Simulation summary

TlCoF6 (R-3, rhombohedral), lead at the thallium position, 1 in 4; vdW-DF2 (remark: doubtful: the run may have ended in a false, metastable or unconverged electronic or spin state); average DOS within approximately ±0.4 eV of the Fermi level: 0.499 states/eV per atom; spin polarization near EF: -50.72 %; total spin moment per cell: 13.15 μB; maximum local spin moment: 2.926 μB
EuFe4Al8 (I4/mmm), neutral O interstitial, 26-atom cell; mBEEF; average DOS within approximately ±0.4 eV of the Fermi level: 0.708 states/eV per atom; spin polarization near EF: 12.18 %; total spin moment per cell: 26.66 μB; maximum local spin moment: 6.553 μB
CsCl-type CoSi; DFT (LDA); average DOS within approximately ±0.4 eV of the Fermi level: 0.844 states/eV per atom; spin polarization near EF: -10.38 %; maximum local spin moment: 0.222 μB
TaRh4Al5 (P4/mmm, tetragonal), cobalt at the aluminum position (site 1 of 3), 1 in 20; r²SCAN+rVV10; average DOS within approximately ±0.4 eV of the Fermi level: 0.284 states/eV per atom; spin polarization near EF: -3.56 %; total spin moment per cell: 2.586 μB; maximum local spin moment: 2.141 μB
Mg3CuAl3Ge2 (P31m, trigonal); PBEsol+D3(BJ); average DOS within approximately ±0.4 eV of the Fermi level: 0.275 states/eV per atom
Sr2Ru2As2N (C2/m); TM; average DOS within approximately ±0.4 eV of the Fermi level: 0.503 states/eV per atom
Hf4SnC2Bi (P-6m2, hexagonal), gallium at the tin position, 1 in 4; r²SCAN+SOC; average DOS within approximately ±0.4 eV of the Fermi level: 0.376 states/eV per atom
MgYAg6 (C2/m), Pb substituting for Ag (next to 8 Ag, 3 Mg and 1 Y), 8.33% Pb; DFT-HSE06; average DOS within approximately ±0.4 eV of the Fermi level: 0.281 states/eV per atom
V7Mo (R-3m, rhombohedral), tantalum at the molybdenum position, 1 in 4; DFT-PBEsol; average DOS within approximately ±0.4 eV of the Fermi level: 1.471 states/eV per atom
Hf2ZrTi7Zn10 (I4mm); DFT-r2SCAN; average DOS within approximately ±0.4 eV of the Fermi level: 0.583 states/eV per atom; mixing energy relative to HfZr4Zn5 and HfTi4Zn5 in the P4/mmm structure: 4.333 meV/atom
Co5NiSe8 (I-4m2, tetragonal), neutral nickel self-interstitial, 28-atom cell; TASK; average DOS within approximately ±0.4 eV of the Fermi level: 0.548 states/eV per atom
BiRu2AlO6 (R3, rhombohedral); r²SCAN-L; average DOS within approximately ±0.4 eV of the Fermi level: 0.446 states/eV per atom; spin polarization near EF: -70.56 %; maximum local spin moment: 0.893 μB
Mg2Pt3Al (Cmmm, orthorhombic), copper at the magnesium position (site 3 of 3), 1 in 12; DFT-r2SCAN; average DOS within approximately ±0.4 eV of the Fermi level: 0.208 states/eV per atom
Zr2AlFe7Au2 (Pm, monoclinic), far pair; DFT-r2SCAN; average DOS within approximately ±0.4 eV of the Fermi level: 0.674 states/eV per atom; spin polarization near EF: -35.01 %; total spin moment per cell: 32.69 μB; maximum local spin moment: 2.760 μB; defect pairing energy (negative when pairing is favourable): -0.133 eV
NbRuGe (P-6m2, hexagonal), neutral ruthenium on the niobium site, 36-atom cell; DFT-PBEsol; average DOS within approximately ±0.4 eV of the Fermi level: 0.532 states/eV per atom
Ag3BiSe4 (C2/m); mBEEF; average DOS within approximately ±0.4 eV of the Fermi level: 0.379 states/eV per atom
VCrB2 (Amm2, orthorhombic); rev-vdW-DF2; average DOS within approximately ±0.4 eV of the Fermi level: 0.544 states/eV per atom
La4Si3 (I-43d, cubic), neutral lanthanum vacancy, 28-atom cell; DFT (LDA); average DOS within approximately ±0.4 eV of the Fermi level: 0.764 states/eV per atom
Sc3In2Al (P4/mmm, tetragonal), neutral aluminum vacancy, 24-atom cell; DFT-r2SCAN; average DOS within approximately ±0.4 eV of the Fermi level: 0.794 states/eV per atom
V2Te (P4/nmm, tetragonal), bromine at the tellurium position, 1 in 8; HSE06+D3(BJ); average DOS within approximately ±0.4 eV of the Fermi level: 0.515 states/eV per atom
Zr3CuAl3Si2 (P31m, trigonal); DFT-r2SCAN (remark: doubtful: the average over energy may be far from the value at the Fermi level itself, and can even change the other way); average DOS within approximately ±0.4 eV of the Fermi level: 0.355 states/eV per atom
Ta5NbRh2 (P-4m2), neutral Ta vacancy (site 1 of 2), 32-atom cell; DFT-HSE06; average DOS within approximately ±0.4 eV of the Fermi level: 0.528 states/eV per atom
ordered Mg0.75Zn0.25Pt (C2/m, monoclinic), lead at the magnesium position (next to 8 Pt and 4 Zn), 1 in 12; DFT-HSE06 (remark: doubtful); average DOS within approximately ±0.4 eV of the Fermi level: 0.201 states/eV per atom
A15 Nb3Sn, hafnium at the niobium position, 1 in 24; DFT-PBEsol; average DOS within approximately ±0.4 eV of the Fermi level: 1.158 states/eV per atom
Pd2AgSn2 (P-3m1), Ga substituting for Sn, 1 in 12; MGGAC; average DOS within approximately ±0.4 eV of the Fermi level: 0.307 states/eV per atom
V3Mo4 (R-3), neutral Mo-on-V antisite, 28-atom cell; HISS; average DOS within approximately ±0.4 eV of the Fermi level: 0.526 states/eV per atom
TiMoSi2C4 (P3m1, trigonal); DFT-r2SCAN; average DOS within approximately ±0.4 eV of the Fermi level: 0.324 states/eV per atom
PdNiCu (I4mm, tetragonal); DFT-PBEsol; average DOS within approximately ±0.4 eV of the Fermi level: 1.311 states/eV per atom; spin polarization near EF: -40.01 %; maximum local spin moment: 0.529 μB
AuCu4Ag2In2 (C2/m, monoclinic); DFT-PBEsol; average DOS within approximately ±0.4 eV of the Fermi level: 0.268 states/eV per atom; highest Γ-point phonon frequency of the simulation cell: 186.7 1/cm
L12 FePd3 (Pm-3m, cubic), bismuth at the iron position, 1 in 8; DFT-PBEsol; average DOS within approximately ±0.4 eV of the Fermi level: 0.985 states/eV per atom; spin polarization near EF: -46.85 %; total spin moment per cell: 29.89 μB; maximum local spin moment: 3.324 μB
delta-Pd2Al3, chromium at the aluminum position (6-fold site), 1 in 27; DFT-PBEsol; average DOS within approximately ±0.4 eV of the Fermi level: 0.294 states/eV per atom; spin polarization near EF: 15.94 %; total spin moment per cell: 3.923 μB; maximum local spin moment: 3.367 μB
CaPd7 (Fm-3m, cubic), neutral palladium vacancy (next to 12 Pd), 32-atom cell; r²SCAN+SOC; average DOS within approximately ±0.4 eV of the Fermi level: 1.083 states/eV per atom